First-principles data

| Formula | Space group | Case | Method | Remark | Net magnetic moment [μB per atom] |
|---|---|---|---|---|---|
| Ti3MoCo2 | - | (101) thin film, slab thickness ca. 9 Å, Miller indices {310} in the underlying cubic lattice, Ir substitution at the outermost Co positions | r²SCAN | - | 0.28 |
| MnPt2Al | P4/mmm | - | LDA | not the ground state | 1.02 |
| UBiTe | P4/nmm | (101) face, slab thickness = 7.8 Å | LDA | - | 0.89 |
| TiCo4Cu | F-43m | - | r²SCAN | doubtful | 0.92 |
| Mn2Co5RhAl8 | I4/mmm | - | PBEsol | - | 0.21 |
| LaCoSb2 | P4/nmm | (100) face, slab thickness = 10.9 Å | HSE06 | - | 0.48 |
| FePtMn3Ni3 | Pm | - | r²SCAN | doubtful: the cells may differ in a second way, such as a distortion that only some of them made, so their differences needn't come from the stated change | 1.99 |
| CrAg3S4 | Fmm2 | - | OFR2 | - | 0.13 |
| HfMnO4 | P2/c | (010) face, slab thickness = 15.4 Å | r2SCAN+rVV10 | not the ground state | 0.50 |
| CoPt4Ni | P4/mmm | (110) face, slab thickness = 5.7 Å | PBEsol | - | 0.63 |
| SrFeCoSi2 | I-4m2 | (100) face, slab thickness = 5.9 Å | LDA | - | 0.26 |
| YbCoNiSi2 | F222 | - | HSE06 | - | 0.22 |
| CsUAuTe3 | Cmcm | (110) face, slab thickness = 8.4 Å | PBEsol | - | 0.33 |
| Eu2O2S | P-3m1 | (11-20) face, slab thickness = 3.8 Å | HSE06 | - | 2.40 |
| MgInVCl6 | P312 | (11-20) face, slab thickness = 9.5 Å | PBEsol | - | 0.22 |
| BaSr2RhO5 | Immm | (010) face, slab thickness = 8.9 Å | HSE06 | - | 0.11 |